Calculated properties

Formula & Case & Functional & Remark & Initial-state ΔBE(Ga 1s) vs. the Ga mean in the defect-free film [eV] & Ga 1s BE shift (initial state only, same atom, defective minus pristine) [eV] \\
\hline
amorphous InGaZnO4 (cooled at 270 K/ps) & Ga atom (bonded to 4 O; 2.99 Å from the defect) at interstitial H (charge +1; as a hydroxyl; nearest metals Zn at 2.5 Å, Zn at 2.5 Å, In at 2.7 Å, Ga at 3.0 Å and Ga at 3.0 Å) & r2SCAN & not checked against measurements; a learned potential made the glass; without the cell's charged background, about 0.2 eV higher per unit of positive charge; with the core hole its sign may differ & -0.01 & 0.13 \\
amorphous Ga$_{2}$O$_{3}$ (a-Ga$_{2}$O$_{3}$) & Ga atom (bonded to 5 O; 3.48 Å from the defect) at an O vacancy holding two H (charge +2; as one H on metal and a hydroxyl; the missing O was bonded to 3 Ga; nearest metals Ga at 1.8 Å, Ga at 1.9 Å, Ga at 2.4 Å, Ga at 3.1 Å and Ga at 3.5 Å) & r2SCAN & not checked against measurements; a learned potential made the glass; without the cell's charged background, about 0.2 eV higher per unit of positive charge; with the core hole its sign may differ & -0.18 & -0.01 \\